Computed values

compound & case & method & remark & log₁₀(r(oxidised Ru)/r(SiO2)), T = 250 °C & log₁₀(r(oxidised Ru)/r(SiO2)), T = 350 °C \\
\hline
disordered RuO2 layer on Ru(0001), with 3.8 OH per nm² (a model of ruthenium's native oxide) versus amorphous SiO2 with 4.1 OH per nm² & initial uptake of HfCl4 after the inhibitor aniline (100 Pa; a layer with a one-molecule gap in each cell wherever it stays), precursor at 10 Pa & transition-state theory on optB88-vdW//r2SCAN+rVV10 (no better than guessing on published processes) & r2SCAN+rVV10 missed its lab check on sticking probabilities; first steps on ideal surfaces, not a film's selectivity; one patch of a glass that a learned potential made; the slab has a lower form; this approach missed its lab check on selectivity; uptake on oxidised Ru may be too high & 0.0 & 0.1 \\